Computed values

4H-SiC, copper substitutional on silicon (Cu_Si), 4H phase, Si h site, -2 charge state with 1 unpaired electron, 1×10²⁰ defects per cm³, without scattering by free carriers, at 300 K in the relaxation time approximation
functional: HSE06 (partly with r2SCAN force constants) + T-matrix and Boltzmann transport
remark: the same calculation in r2SCAN missed its lab check on dopants that give free carriers; the defect's scattering is probably a little low; leaves out scattering by the defect's spin or reorientation; rough, as its electronic state depends on the k-points
phonon frequency (below which 50% of the heat is carried): 2.4 THz
phonon mean free path (below which 50% of the heat is carried): 1600 nm